Computed values

[MS1] Hf2ZrRu9C3 (space group P-3m1) (remark: doubtful: it includes the strain energy of another functional's geometry): energy of mixing from HfRu3C and ZrRu3C in the Pm-3m structure = 0.245 meV/atom